Computed values

[SevenNet-0+D3(BJ) (machine-learned potential)] Ga4TeSeS2 (P3m1, no. 156): lowest Γ-point phonon frequency excluding acoustic modes (imaginary reported as negative) = 18.14 1/cm
[DFT (PBEsol)] NaCrSe2 (R-3m, no. 166): lowest Γ-point phonon frequency excluding acoustic modes (imaginary reported as negative) = 125.4 1/cm